Simulation summary

The (100) facet of AgAuMn in No. 107 (film thickness 6.6 Å) was studied in PBEsol+DMFT, where its largest lasting moment of a d shell in the paramagnet equals 3.971 μB and its largest instantaneous moment of a d shell equals 4.022 μB. Within PET-OMat-S (machine-learned potential), MnTiTe8 in No. 89 is found to have a volume of 30.4 Å³ per atom. The (100) surface of LaRuPdSi2 in I-4m2 (10.3 Å film) was studied in DFT-HSE06, where its calculated band gap equals 0.00 eV. Ga substituting for Al (next to 8 Al and 4 Nb) in Ti2NbAl5 in I4/mmm (1 in 25) was studied in DFT-r2SCAN, where its substitution energy equals 0.14 eV. The (10-10) surface of Sc3IrRh2Sn3 in P-62m (12.8 Å film) was studied in DFT (LDA) (remark: doubtful: it includes the strain energy of another functional's geometry), where its surface energy equals 1.72 J/m². A 2D slab of matlockite-type BiOBr (number of layers: 1) was studied in r2SCAN+rVV10, where its ionization potential equals 7.57 eV. In the lab, BiOBr (P4/nmm) shows an ionisation energy of 5.94 eV (as-prepared powder, UPS). The (11-20) facet of Ni2Pt7 in No. 162 (film thickness 7.1 Å) was studied in DFT-r2SCAN, where its net moment equals 0.50 μB per atom. Pt3Te2Se in No. 155 was studied in DFT-HSE06, where its density of states within about 0.4 eV of the Fermi level equals 0.448 states/eV per atom.